formula	case	method	remark	result
wurtzite GaN with Zn on 8.33% of the cation sites and Si on 8.33% of the cation sites	(0001) film at 0% biaxial strain, one quasi-random Ga40Zn4Si4N48 cell, uniform polarization reversal through the layered hexagonal structure	r²SCAN	not checked against measurements	polarization switching barrier 548.3 meV per formula unit; energy of the polarization-reversed state with respect to the starting state, for a fixed dopant arrangement 0.7 meV per formula unit; spontaneous polarisation along c, taken as half the switched charge 135.0 μC/cm2
polar o-phase of ZrO2 (Pca2₁)	(101) film, +3% biaxial strain, lowest-barrier unconstrained switching path found, 32 f.u.	LDA	not checked against measurements	polarization switching barrier 10.0 meV per formula unit